Calculated properties

C14 Be2Fe (P63/mmc); PW91; density of states N(E) averaged over approximately E<sub>F</sub> ± 0.4 eV: 0.384 states/eV per atom; spin polarization near the Fermi level: -10.44 %; maximum atom-resolved spin moment: 1.835 Bohr magnetons
TaMoCSi (R3m); PET-MAD-S 1.6 (machine-learned potential); second-order elastic constant C<sub>44</sub>: 107.1 GPa; VRH Poisson's ratio: 0.312; polycrystalline longitudinal elastic wave velocity v<sub>l</sub>: 5.783 km/s; transverse acoustic velocity v<sub>T</sub> in polycrystalline form: 3.023 km/s; elastic-constant Debye temperature T<sub>D</sub>: 424.6 K
Ge2N2O (Cmc21); GGA-PBEsol; conduction-band effective mass: 0.32 m₀
TiHfBN (No. 160), (0001) biaxial strain, ε = -1%; PET-MAD-S 1.6 (machine-learned potential); mean atomic volume: 11.5 Å3/atom
Ru<sub>3</sub>LaSiSb (No. 187); PET-OMAD-S (machine-learned potential); bulk modulus: 162 GPa
Sm4ScCo5Ge5 (R3m); GGA-PBE; formation energy from the elements: -0.39 eV per atom
WCrN2 (P3m1); PET-OMat-S (machine-learned potential); formation energy from the elements: -0.43 eV per atom
ordered In<sub>0.25</sub>Ga<sub>0.75</sub>Se (No. 156); PBE+D3(BJ); mean atomic volume: 25.5 Å3/atom